Simulation summary

Q: What does r²SCAN give for La2Pt3Zn5 [Ibam]?
A: The La-site field-gradient asymmetry parameter is 0.28.

Q: What does r²SCAN give for Ta₂PtAl [P4mm]?
A: The Vzz at the Pt nucleus is 1.03 ×10²¹ V/m² and the Pt-site field-gradient asymmetry parameter is 0.00.

Q: What does r²SCAN give for Sr2ScGaS5 [Cmc21]?
A: The root-mean-square displacement of Sr along one axis at 298 K is 0.104 Å, the root-mean-square displacement of Sc along one axis at 298 K is 0.090 Å, the root-mean-square displacement of Ga along one axis at 298 K is 0.093 Å and the root-mean-square displacement of S along one axis at 298 K is 0.094 Å.

In the lab, Zn2In2S5 (R3m) shows a band gap of 2.5 eV (IIIa, 300 K, direct, E perpendicular to c, reflection).
Q: What does MS2 give for Zn₂In₂S₅ [R3m]?
A: The calculated band-gap energy is 0.21 eV.